{"formula": "ZrNiGa", "sg": "P-62m", "xc": "r²SCAN, from the Fermi surface", "direction-averaged plasma frequency [eV]": 2.86}
{"formula": "Mg2Rh3Ge", "sg": "P63/mmc", "xc": "r2SCAN", "enthalpy of formation [eV atom⁻¹]": -0.50}